pristine ruthenium (0001) substrate, surface Ru atom (bonded to 9 Ru, and to N and Ti of the adsorbate; 0.1 Å above the adsorbate-free surface's top heavy atom; one of 2 alike) beside the adsorbed product of the step Ti(NMe2)3* → Ti(NMe2)2* + NMe2* (earlier: Ti(NMe2)4 dissociates at its bond to NMe2), adsorbed at an areal density of 0.99/nm² by r2SCAN on r2SCAN+rVV10 geometries (remark: the product may have lower forms) → ground-state Bader charge of Ru 0.11 e, Bader charge on Ru in the core-hole state, including the charge of the hole -0.18 e
bare (110) face of RuAl, surface Ru atom (bonded to 6 Al and 4 Ru, and to C and O of the adsorbate; level with the adsorbate-free surface's top heavy atom) beside intact adsorbed hexafluoroacetylacetone (enol), adsorbed at an areal density of 1.00/nm² by r2SCAN on r2SCAN+rVV10 geometries → ground-state Bader charge of Ru -1.24 e, Bader charge on Ru in the core-hole state, including the charge of the hole -1.21 e